Simulation summary

Formula  System  Method  Remark  Energy of substitutional Au relative to the lowest-energy Au configuration there [eV]  ΔE(Au_Cu–V_Cu) vs. the lowest-energy Au configuration there [eV]
Au diffusion along the coincidence interface of Cu(111) with N-terminated WC-type TaN(0001)  surface cell ratio 4:3, misorientation 30°, ε1 = -0.6% and ε2 = -0.6% in TaN  RPBE  the same calculation in r2SCAN missed its lab check; an idealized interface  0.00  0.11